Simulation summary

| compound | symmetry | system | functional | result |
|---|---|---|---|---|
| Hf2S3Se | P-3m1 | sheet, 1 layer | optB86b-vdW | electron affinity χ 5.30 eV |
| HgZn2SeTe2 | P3m1 | neutral antisite Hg on the Zn sublattice (Hg(Zn)) (site 4 of 4), pure-element reservoirs, 36-atom supercell | r2SCAN | energy of formation 0.86 eV |